Calculated properties

rhombohedral HfTaInC [R3m]; r²SCAN; compression modulus 162 GPa
rhombohedral Mg5O3(TeO3)2 [R32]; r2SCAN+rVV10; compression modulus 50 GPa
Rb2K2Nb4V2O17 [P-3m1]; r2SCAN+rVV10; compression modulus 70 GPa
tetragonal Gd2Bi [P4/nmm]; r²SCAN; compression modulus 55 GPa
NaCdVO4 [Cmcm]; r²SCAN; compression modulus 91 GPa
SrMgSn [Pnma]; GGA-PBE; compression modulus 36 GPa
rhombohedral NiTiCl6 [R-3]; r2SCAN+U; compression modulus 35 GPa
tetragonal Ti5Se4 [I4/m]; r²SCAN; compression modulus 90 GPa
orthorhombic Tl2Ag2TeS [Pmc21]; r2SCAN+rVV10; compression modulus 40 GPa
rhombohedral Ta5ReRu2Os2 [R-3m], spin polarisation off; GGA-PBE; compression modulus 264 GPa
HoSBr [Pmmn]; r2SCAN+rVV10; compression modulus 27 GPa
hexagonal LuRhSn [P-62m]; r²SCAN; compression modulus 122 GPa